Computed values

[DFT (r2SCAN)] cubic diamond (C), H in an interstitial position, neutral, 1 unpaired electron: distance from H to C (the 2 nearest C) = 1.13 Å, stretching force constant between H and C (the 2 nearest C) = 3.4 eV/Å², distance from H to C (the 3rd to 8th nearest C) = 2.00 Å, stretching force constant between H and C (the 3rd to 8th nearest C) = 4.1 eV/Å²